We ran transition-state theory on rev-vdW-DF2//r2SCAN+rVV10 on the reaction O-H* + Al(iBu)3 → O-Al(iBu)2* + isobutane (first ligand exchange) on low-cristobalite SiO2(101) carrying 4.9 single (Q³) SiOH groups per 100 Å² (1.63 nm² cell) (remark: r2SCAN+rVV10 missed its lab check on barriers) and found that its base-10 log of the elementary-step rate constant, in s⁻¹, from the adsorbed initial state at 100 °C is 7.4, its base-10 log of the elementary-step rate constant, in s⁻¹, from the adsorbed initial state at 200 °C is 8.6, its base-10 log of the elementary-step rate constant, in s⁻¹, from the adsorbed initial state at 300 °C is 9.3 and its base-10 log of the elementary-step rate constant, in s⁻¹, from the adsorbed initial state at 400 °C is 9.9.
We ran transition-state theory on RPBE//r2SCAN+rVV10 on the etch step (*N)2SiF2 + HF(g) + NH3(g) → (*N)SiF3 + *NH + NH3(g) (HF breaking the Si-N back bond, with NH3 as the proton's relay; once the site has reacted with 1 HF) on non-crystalline Si3N4 with surface concentrations [NH2] = 4.3 nm⁻² and [NH] = 4.3 nm⁻² (at the Si that starts bonded to F at 1.59, F at 1.61, N at 1.73 and N at 1.75 Å, whose 1.75 Å bond breaks, 1.16 nm² cell) (remark: r2SCAN+rVV10 missed its lab check on barriers; a lower path may exist; a proton is already shared or passed in the adsorbed state; its edge-sharing tetrahedra may be unusually reactive; one patch of a glass that a learned potential made; one site of one small amorphous model; the surface is metastable, as it has a lower form) and found that its log base 10 of the per-second reaction rate constant of the adsorbed species at 25 °C is -15.8, its log base 10 of the per-second reaction rate constant of the adsorbed species at 250 °C is -3.9 and its log base 10 of the per-second reaction rate constant of the adsorbed species at 600 °C is 2.4.
When the etch step (*Ge)2GeF2 + HF(g) + HF(g) → (*Ge)GeF3 + *GeH + HF(g) (HF breaking the Ge-Ge back bond, with a second HF as the proton's relay; once the site has reacted with 1 HF) on Ge(100)-(2×1), with one H on each dimer atom (1.28 nm² cell) is calculated with transition-state theory on HSE06-D3(BJ)//r2SCAN+rVV10 (remark: r2SCAN+rVV10 missed its lab check on barriers; a lower path may exist), the log base 10 of the per-second reaction rate constant of the adsorbed species at 25 °C is -24.7, the log base 10 of the per-second reaction rate constant of the adsorbed species at 250 °C is -8.6 and the log base 10 of the per-second reaction rate constant of the adsorbed species at 600 °C is 0.1.